First-principles data

Compound; System; Theory; Remark; ²⁹Si isotropic hf coupling (Axx + Ayy + Azz)/3 [MHz]; b(²⁹Si) (A∥ = a + 2b) [MHz]
Si; pair made of a substitutional nitrogen dopant and a substitutional germanium dopant (N_Si–Ge_Si), charge 0, spin 1/2, about C3v symmetry, nucleus: Si with 4 Si at 2.35 to 2.36 Å, 5.86 Å from the atom with the most spin, mean of 3 alike; DD-PBE0 on HSE06 geometries; "sensitive to the k-mesh; the isotropic part lacks core polarization"; -19.5; -2.07